formula; symmetry; method; B0 [GPa]
HfV2SnS8; P2/m; rVV10; 42
MoCr4Al; F-43m; hybrid DFT (HSE06); 256
F4 La2 Sr1 Te2; I4/mmm; DFT (r2SCAN); 71
C1 Nb3 Pb1; Cmcm; PET-MAD-S 1.6 (machine-learned potential); 136